DFT results

| formula | system | theory | remark | reaction entropy ΔS_r (298 K, 1 bar) [J/(mol K)] | change in zero-point energy on reaction [kJ mol⁻¹] |
|---|---|---|---|---|---|
| the gas-phase reaction Ru(C2H5)Cp(CO)2 + Si(NH2)4 → Ru(NH2)Cp(CO)2 + Si(NH2)3(CH2CH3) | second reactant: a molecular model of an amino group; surface modeled: silicon nitride | ωB97X-D3(BJ) | - | 40.2 | -4.2 |
| the gas-phase oxidative addition Ru(CH2CHCHCH2)(CO)2 + SiH4 → RuH(CH2CHCHCH2)(SiH3)(CO)2 | - | ωB97X-D3(BJ) | the bond is only partly broken in the product | -154.3 | 9.5 |